WC run on trigonal Mo₂W in P3̄m1, trigonal, Nb substituting for W (Nb_W), 25% niobium-substituted, +1.2% equibiaxial strain in (0001) ∥ cubic {111} finished: density of states within about 0.4 eV of the Fermi level = 0.569 states/eV per atom
DFT-PBEsol run on rhombohedral Zr₂CN in R3̄m, rhombohedral, neutral C vacancy (V_C), supercell size: 28 atoms, reference: pure elements finished: formation energy = 1.50 eV
SevenNet-l3i5 (machine-learned potential) run on Al2PAs in R3m, (11-20) surface, 4.0 Å film finished: surface energy = 0.65 J/m²
DFT-PBE run on hexagonal Zn₂CdSe₃(101̄0) in P6₃mc, hexagonal, t_film = 3.5 Å finished: ionization potential = 5.45 eV
SevenNet-l3i5 (machine-learned potential) run on cubic InFe₃C in Pm3̄m, cubic finished: volume = 11.5 Å³ per atom
PET-OMat-S (machine-learned potential) run on hexagonal TiAs in P6₃/mmc, hexagonal finished: volume = 17.5 Å³ per atom
PET-OMat-S (machine-learned potential) run on TaW2MoS8 in P3m1, neutral S-on-W antisite (site 2 of 2), 36-atom cell, from the pure elements (remark: doubtful: it includes the strain energy of another functional's geometry) finished: formation energy = 5.70 eV
PET-OMat-S+D3(BJ) (machine-learned potential) run on wurtzite GaP in P63mc, (11-20) surface, 7.7 Å film finished: surface energy = 0.93 J/m² [lab value: GaP (zinc-blende, F-43m): surface energy = 1.9 J/m² ((110) face)]